{"formula": "monoclinic ZrO2", "sg": "P21/c", "case": "Cl on O's site next to Nb on Zr's site, charge 0, spin 1, on the O site with 3 Zr at a mean 2.09 Å, about C1 symmetry, nucleus: Nb with 6 O at 2.11 to 2.24 Å and 1 Cl at 2.36 Å, part of the defect and with the most spin", "xc": "DD-PBE0 on HSE06 geometries", "remark": "transition-metal guests' couplings missed their lab check; much of the isotropic part may be the PAW potential's error; the PAW potential put a test molecule's isotropic part far off; the orbital term is left out, and may be large", "isotropic ⁹³Nb hyperfine coupling a [MHz]": -221}
{"formula": "Al2AsSb", "sg": "P-4m2", "case": "Zn_Al defect, ordered alloy", "xc": "r2SCAN+rVV10", "unpaired electrons (charge 0)": 1, "unpaired electrons (charge -1)": 0.0, "local moment on the Zn atom (charge 0, in its PAW sphere) [μB]": 0.04}